Calculated properties

compound & space group & functional & result \\
\hline
PbTl$_{8}$Ca$_{2}$ & P4/mmm & DFT (r2SCAN) & shortest Tl–Pb bond length 3.25 Å; shortest Ca–Tl bond length 3.39 Å; Tl–Tl nearest-neighbor distance 3.39 Å \\
WTi$_{3}$ & Fm$\bar{3}$m & DFT (r2SCAN) & Ti–Ti nearest-neighbor distance 2.78 Å; shortest Ti–W bond length 2.78 Å \\
V$_{4}$MgO$_{10}$ & Amm2 & r²SCAN+U & shortest V–O bond length 1.56 Å; shortest Mg–O bond length 2.02 Å \\
SnZnAg$_{2}$Te$_{3}$S & Cm & r²SCAN+rVV10 & shortest Zn–S bond length 2.35 Å; shortest Sn–S bond length 2.48 Å; shortest Ag–S bond length 2.50 Å; shortest Zn–Te bond length 2.65 Å \\
V$_{2}$P$_{4}$S$_{13}$ & P$\bar{1}$ & r²SCAN+rVV10 & shortest P–S bond length 1.98 Å; shortest V–S bond length 2.33 Å \\
AlCr4Se8 & F-43m & DFT (r2SCAN) & shortest Al–Se bond length 2.41 Å; shortest Cr–Se bond length 2.47 Å \\
HoCoC & P42/mmc & DFT (r2SCAN) & shortest Co–C bond length 1.81 Å; shortest Ho–C bond length 2.49 Å \\
zirconium monogermanide (ZrGe) & Pnma & DFT (r2SCAN) & Ge–Ge nearest-neighbor distance 2.65 Å; shortest Zr–Ge bond length 2.75 Å \\
GaScO$_{3}$ & P6$_{3}$/mmc & DFT (r2SCAN) & shortest Ga–O bond length 1.90 Å; shortest Sc–O bond length 2.14 Å \\
KSr(CO3)F & P-6m2 & DFT (r2SCAN) & shortest C–O bond length 1.29 Å; shortest Sr–F bond length 2.36 Å; shortest K–O bond length 2.93 Å \\
Cd4BeS5 & I-4 & DFT (r2SCAN) & shortest Be–S bond length 2.14 Å; shortest Cd–S bond length 2.53 Å \\
Y$_{8}$CN$_{3}$ & R$\bar{3}$m & r²SCAN+rVV10 & shortest Y–N bond length 2.43 Å; shortest Y–C bond length 2.46 Å \\
plutonium trifluoride (PuF$_{3}$) & P6$_{3}$/mmc & DFT (r2SCAN) & shortest Pu–F bond length 2.36 Å \\
Sn$_{2}$CaO$_{5}$ & P$\bar{1}$ & DFT (r2SCAN) & shortest Sn–O bond length 1.99 Å; shortest Ca–O bond length 2.20 Å \\
Cu$_{4}$CaAs$_{2}$ & R$\bar{3}$m & DFT (r2SCAN) & shortest Cu–As bond length 2.43 Å; shortest Ca–As bond length 3.00 Å \\
UO$_{2}$Br & Cmcm & r²SCAN+rVV10 & shortest U–O bond length 2.06 Å; shortest U–Br bond length 2.95 Å \\
copper(III) oxide (Cu$_{2}$O$_{3}$) & Fdd2 & DFT (r2SCAN) & shortest Cu–O bond length 1.79 Å \\
bismuth orthoborate (BiBO$_{3}$) & P2$_{1}$/c & DFT (r2SCAN) & shortest B–O bond length 1.37 Å; shortest Bi–O bond length 2.17 Å \\
SrY2F8 & C2/m & DFT (r2SCAN) & shortest Y–F bond length 2.24 Å; shortest Sr–F bond length 2.53 Å \\
Bi$_{14}$O$_{34}$S$_{5}$ & C2 & DFT (r2SCAN) & shortest S–O bond length 1.46 Å; shortest Bi–O bond length 2.08 Å \\
RuGaFeO$_{6}$ & P$\bar{3}$1c & r²SCAN+U & shortest Ru–O bond length 1.91 Å; shortest Ga–O bond length 1.96 Å; shortest Fe–O bond length 2.04 Å \\
Ga2Ge2O7 & P21/c & DFT (r2SCAN) & shortest Ge–O bond length 1.72 Å; shortest Ga–O bond length 1.82 Å \\
silver hexachlororhenate (Ag$_{2}$ReCl$_{6}$) & R$\bar{3}$ & r²SCAN+rVV10 & shortest Re–Cl bond length 2.36 Å; shortest Ag–Cl bond length 2.56 Å \\
Au$_{2}$Sr$_{4}$BaO$_{8}$ & I4/mmm & DFT (r2SCAN) & shortest Au–O bond length 2.02 Å; shortest Sr–O bond length 2.54 Å; shortest Ba–O bond length 2.72 Å \\